DFT results

When ordered Cd0.5Zn0.5S (P-4m2, no. 115) (under biaxial strain of -0.8% in the (110) plane) is calculated with PET-OMat-S (machine-learned potential), the volume per atom is 22.9 Å³/atom.

We ran mBEEF on Pb2Sc2O5 (P4/mmm, no. 123) and found that its volume per atom is 15.0 Å³/atom.